With PBEsol+D3(BJ), we obtain for SrCaAg2P2 (space group P-3m1) (remark: doubtful: the gap is so narrow that the bands may be crossed or inverted) a theoretical smallest direct gap of 0.121 eV. With PBEsol+SOC, we obtain for CsKPH (space group P3m1) a theoretical smallest direct gap of 1.081 eV. Calculations on BaGeAs2O8 (space group C2/m) with M06-2X yield a theoretical smallest direct gap of 8.688 eV. With r2SCANh, we obtain for ZnAl2GeN4 (space group I-42m) a theoretical smallest direct gap of 4.118 eV. Calculations on Ag2TlBiCl6 (space group R3) (+1% (0001) biaxial strain) with DD-PBE0 yield a theoretical smallest direct gap of 4.817 eV. With GW (G0W0 from HSE06), we obtain for Ga3BP4 (space group P-4m2) (+2.25% (001) biaxial strain) a theoretical smallest direct gap of 1.667 eV. Calculations on In5P2Sb3 (space group I-4m2) with HSEsol yield a theoretical smallest direct gap of 0.384 eV and a hole mass (harmonic mean over directions) of 0.077 m_e. Calculations on B7N5P2 (space group I-4m2) with GFN1-xTB (tight binding) yield a theoretical smallest direct gap of 3.660 eV.